{"compound": "W(110) + ½ ML O (3-fold, 2×1) vs. amorphous SiO₂, 4.1 OH/nm²", "system": "initial uptake of Mo(CO)6 with no inhibitor, at 10 Pa precursor", "method": "transition-state theory on optB88-vdW//r²SCAN+rVV10 (no better than guessing on published processes)", "remark": "r2SCAN+rVV10 missed its lab check on sticking probabilities; first steps on ideal surfaces, not a film's selectivity; one patch of a glass that a learned potential made; the limits are for a further step that takes 1 s or no time; the slab has a lower form; this approach missed its lab check on selectivity", "lower-bound estimate of lg[R(O-covered W)/R(SiO₂)], T = 150 °C": -0.2, "lower-bound estimate of lg[R(O-covered W)/R(SiO₂)], T = 250 °C": -2.9, "lower-bound estimate of lg[R(O-covered W)/R(SiO₂)], T = 350 °C": -4.7, "upper limit of the decimal logarithm of the uptake rate on W covered with O relative to that on SiO₂ at 150 °C": 5.3, "upper limit of the decimal logarithm of the uptake rate on W covered with O relative to that on SiO₂ at 250 °C": 3.8, "upper limit of the decimal logarithm of the uptake rate on W covered with O relative to that on SiO₂ at 350 °C": 2.9}